Calculated properties

rhombohedral holmium copper bromide HoCu3Br6 in R3 by HSE (remark: 4f levels left out) -> calculated band gap 4.0 eV
tetragonal As4CuGaSi2 in I-42m by HSE -> calculated band gap 0.6 eV